DFT results

Within WC, AuI6Rb2Sb [P4/mmm, No. 123] is found to have a calculated band-gap energy of 0.00 eV.
elpasolite BiCs2F6Na [Fm-3m, No. 225] was studied in DFT-PBEsol, where its calculated band-gap energy equals 4.91 eV.
As measured, HfSiO4 (amorphous) at ambient pressure has a band gap of 6.0 eV. Within LDA (VWN), HfSiO4 [P-4m2] (at 20 GPa) is found to have a calculated band-gap energy of 2.31 eV.
N2SiZn [P3m1, No. 156] (+1% strain along [0001], no Poisson relaxation) was studied in DFT (LDA), where its calculated band-gap energy equals 0.80 eV.
In the lab, unstrained AlP (sphalerite, F-43m) shows a band gap of 2.5 eV (298 K). AlP [F-43m, No. 216] (cell parameters taken from AlAs) was studied in optB86b-vdW, where its calculated band-gap energy equals 1.80 eV.
CdSeTeZn [P3m1, No. 156] ((0001) biaxial strain, ε = +1%) was studied in DFT (LDA), where its calculated band-gap energy equals 0.00 eV.
CGe2O6 [C222, No. 21] was studied in r²SCAN+D3(BJ)-ATM, where its calculated band-gap energy equals 4.30 eV.
Within DFT (LDA), CGeSi2 [P3m1, No. 156] ((10-10) biaxial strain, ε = -2%) is found to have a calculated band-gap energy of 0.00 eV.
Mg4Se3Te [R3m, No. 160] ((0001) biaxial strain, ε = -1%) was studied in DFT-r2SCAN, where its calculated band-gap energy equals 2.07 eV.
Within DFT-HSE06, AlMgO5P [P21/c, No. 14] (+2.25% [010]/[001] shear strain) is found to have a calculated band-gap energy of 6.97 eV.
Within DFT (LDA), a sheet of CdTeMoO6 is found to have a calculated band-gap energy of 3.25 eV.
O6Pb2TiZr [Pmm2, No. 25] ((010)-plane biaxial strain: +2%, cell clamped out of plane) was studied in RPBE, where its calculated band-gap energy equals 2.41 eV.